CdI2 (cadmium diiodide) [#166], two-dimensional (2D) nanosheet, 4 layers | rVV10 | CBM depth below vacuum: 4.26 eV
VHfSi2O7 [#5] | r2SCAN+D3(BJ)-ATM | maximum local spin moment: 2.398 Bohr magnetons
HgCaO2 [#194] | MACE-MPA-0 (machine-learned potential) | atomic volume: 18.0 Å3/atom
Ga4Ti2La, slab model of the (100) surface, about 14 Å thick (on the ordered crystal's own axes), with In for the outermost Ga | HISS | WF: 4.27 eV
Mo3WN2 [#115], neutral missing N atom (VN) (next to 2 Mo and 4 W), 24-atom cell | GGA-PBEsol | density of states within about 0.4 eV of the Fermi energy: 0.609 states/eV per atom
CuWO4 (cupric tungstate) [#14], substitutional Ta on the W site (TaW), 1 in 4 | BEEF-vdW (remark: not the ground state; doubtful: the moment doesn't fit the electron count, so bands are partly filled on this k-mesh) | cell spin magnetic moment: 4.168 Bohr magnetons | maximum local spin moment: 0.742 Bohr magnetons
Hf2SnSe6 [C2/m], sheet, 2 layers | r²SCAN | CBM depth below vacuum: 5.41 eV
W5Ta(110) [#12], 12.0 Å film | GGA-PBEsol | calculated bandgap energy: 0.00 eV
Ni6Rh3Co3Zr4 [#69] | PET-OMat-S (machine-learned potential) | bulk modulus K: 175 GPa
NbTaAl2O8 [#8], substitutional P on the O site (PO) (site 6 of 8), 12.5% P | r²SCAN | cell parameter a: 12.15 Å | b: 3.748 Å | c: 7.137 Å | mean dopant–neighbour distance over the 2 closest atoms: 2.304 Å | relative variation of the volume per atom: 10.01 %
Sn2Ti4CP [#164], substitutional Si on the C site (SiC), 1 in 4 | TM | density of states within about 0.4 eV of the Fermi energy: 0.634 states/eV per atom
Ge3O4 [#55] | r²SCAN | atomic volume: 12.9 Å3/atom